First-principles data

4H-SiC, bromine dopant on a carbon site, polytype 4H, h site of the C sublattice, defect charge +3 by HSE06 (remark: from a small supercell, whose images affect the defect strongly) -> d(Br–Si) for the 3 closest Si atoms 2.30 Å, Br–Si stretching force constant for the 3 nearest Si neighbors 6.6 eV/Å², 4th shortest Br–Si interatomic distance 2.33 Å, Br–Si stretching force constant for the 4th nearest Si atom 5.7 eV/Å²
zinc-blende GeSi [F-43m, No. 216], bromine dopant on a germanium site, ordered cell, defect charge +1 by r2SCAN (remark: rough, as its electronic state depends on the k-points) -> distance between Br and its nearest Si neighbour 2.58 Å, bromine–silicon separation for the 2nd through 4th closest neighboring silicon atoms 2.80 Å